Calculations on an isolated Cr atom adsorbed at the B-type ledge of Pt(111) (triangular microfacet geometry) with RPBE (remark: the same calculation in r2SCAN+rVV10 missed its lab check on metal adatoms; the program warned about an electronic state) yield an adsorption energy at the step's foot, from the free atom (negative if bound) of -3.632 eV. With r2SCAN+rVV10, we obtain for an isolated Ag atom adsorbed at the B-type ledge of Ir(111) (triangular microfacet geometry) (remark: this method missed its lab check on metal adatoms; the program warned about an electronic state) an adsorption energy at the step's foot, from the free atom (negative if bound) of -3.520 eV.